Calculated properties

r2SCAN meta-GGA predicts that Sr₂Rh₅B₄ [#69] has a plasma energy of 3.3 eV, a root mean square Fermi speed of 0.38 ×10⁶ m/s, a coupling weighted logarithmic mean phonon energy of 29 meV, a coupling weighted root mean square phonon energy of 39 meV, a lambda times mean square phonon energy of 970 meV² and a phonon energy below which half of lambda lies of 27 meV.

r2SCAN meta-GGA gives Pd2Sn [Pnma] a plasma energy (a) of 4.9 eV, a plasma energy (b) of 5.5 eV and a plasma energy (c) of 4.5 eV.

r2SCAN meta-GGA gives L12 PdCu3 [Pm-3m] a plasma energy of 7.2 eV, a root mean square Fermi speed of 0.80 ×10⁶ m/s, a coupling weighted logarithmic mean phonon energy of 16 meV, a coupling weighted root mean square phonon energy of 20 meV, a lambda times mean square phonon energy of 48 meV² and a phonon energy below which half of lambda lies of 18 meV.

r2SCAN meta-GGA predicts that NiCu₃ [#65] has a plasma energy of 6.0 eV, a root mean square Fermi speed of 0.58 ×10⁶ m/s, a states of both spins at Fermi level of 0.46 per eV per atom, an electron phonon coupling lambda of 0.09, a transport electron phonon coupling of 0.10 and a phonon energy below which half of the transport coupling lies of 22 meV.

r2SCAN meta-GGA predicts that LaPdP [#194] has a plasma energy of 1.7 eV, a root mean square Fermi speed of 0.40 ×10⁶ m/s, a coupling weighted logarithmic mean phonon energy of 15 meV, a coupling weighted root mean square phonon energy of 19 meV, a lambda times mean square phonon energy of 56 meV² and a phonon energy below which half of lambda lies of 18 meV.

r2SCAN meta-GGA gives CaZn₄ [#139] a plasma energy of 7.4 eV, a root mean square Fermi speed of 0.90 ×10⁶ m/s, a coupling weighted logarithmic mean phonon energy of 10 meV, a coupling weighted root mean square phonon energy of 14 meV, a lambda times mean square phonon energy of 110 meV² and a phonon energy below which half of lambda lies of 10 meV.

r2SCAN meta-GGA gives Zr₆CuTe₂ [#189] a plasma energy (a) of 1.0 eV and a plasma energy (c) of 3.5 eV.

r2SCAN meta-GGA predicts that MoAl₁₂ [#204] has a plasma energy of 3.8 eV, a root mean square Fermi speed of 0.59 ×10⁶ m/s, a coupling weighted logarithmic mean phonon energy of 26 meV, a coupling weighted root mean square phonon energy of 30 meV, a lambda times mean square phonon energy of 260 meV² and a phonon energy below which half of lambda lies of 28 meV.

GGA-PBEsol gives CoNi [#51] a plasma energy (carriers by spin, majority) of 5.4 eV, a states at Fermi level (carriers by spin, majority) of 0.15 per eV per atom, an electron phonon coupling lambda (carriers by spin, majority) of 0.068, a transport electron phonon coupling (carriers by spin, majority) of 0.067, a plasma energy (carriers by spin, minority) of 3.3 eV and a states at Fermi level (carriers by spin, minority) of 0.77 per eV per atom.

r2SCAN meta-GGA gives In₃S₄ [#227] a plasma energy of 3.5 eV, a root mean square Fermi speed of 0.60 ×10⁶ m/s, a coupling weighted logarithmic mean phonon energy of 9.9 meV, a coupling weighted root mean square phonon energy of 16 meV, a lambda times mean square phonon energy of 370 meV² and a phonon energy below which half of lambda lies of 8.0 meV.

GGA-PBEsol gives LaCo2GeP [I4mm] a plasma energy (carriers by spin, majority) of 2.8 eV, a states at Fermi level (carriers by spin, majority) of 0.34 per eV per atom, an electron phonon coupling lambda (carriers by spin, majority) of 0.46, a transport electron phonon coupling (carriers by spin, majority) of 0.45, a plasma energy (carriers by spin, minority) of 2.5 eV and a states at Fermi level (carriers by spin, minority) of 0.24 per eV per atom.

r2SCAN meta-GGA predicts that Hf₆Al₂N [#225] has a plasma energy of 2.3 eV, a root mean square Fermi speed of 0.20 ×10⁶ m/s, a coupling weighted logarithmic mean phonon energy of 13 meV, a coupling weighted root mean square phonon energy of 18 meV, a lambda times mean square phonon energy of 320 meV² and a phonon energy below which half of lambda lies of 12 meV.